Computed values

1. Ag16Cd7AuSi8O32 (space group P1): r²SCAN mean atomic volume 13.6 Å³ per atom
2. cubic NdTe (space group Fm-3m, no. 225), (100) slab: r2SCAN+rVV10 workfunction 3.11 eV
3. monoclinic Zn2Sn2AsP3 (space group C2, no. 5): HSE Nv*K* for holes (HSE06) 1.3, hole mass mh along the lowest-mass direction with the HSE06 hybrid functional 0.27 m_0, mh* in the heaviest direction (HSE06) 0.82 m_0, smallest HSE06 direct gap between the top two valence bands near the band edge 0.04 eV, assured Nv*K* for holes (HSE06) 1.3, assured DOS mass md* for holes from HSE06 0.48 m_0
4. orthorhombic Na2UO2(BO3) (space group Cmcm, no. 63): HSE mean atomic volume 12.9 Å³ per atom
5. perovskite GdScO3: r2SCAN+U, at the ground state's structure estimated energy of the trivalent cerium 5d state below the bottom of the conduction band 0.33 eV
6. Rb3W2N5 (space group I41), (120) surface: r²SCAN specific surface energy 0.98 J m-2
7. Zr6Ru7Al16 (space group Fm-3m), (211) surface: r²SCAN specific surface energy 2.07 J m-2
8. orthorhombic TaTe5 (space group Cmcm, no. 63), (010) slab: vdW-DF3-opt2 specific surface energy 0.17 J m-2
9. Ag2CdSnSe2S2 (space group C2), interstitial H: r2SCAN+rVV10, against HSE06's band edges acceptor energy level EA measured from the top of the valence band 1.01 eV, ΔE_form(H_i, q = +1) at the VBM 0.52 eV
10. cubic Ti3Zn3C (space group Fd-3m, no. 227), (311) slab: r²SCAN specific surface energy 2.20 J m-2
11. cubic Ti2CrPd (space group Fm-3m, no. 225): r²SCAN elastic shear modulus 63 GPa, E 169 GPa
12. trigonal GeSb4Se4 (space group P-3m1, no. 164): r2SCAN+rVV10 bulk modulus B 35 GPa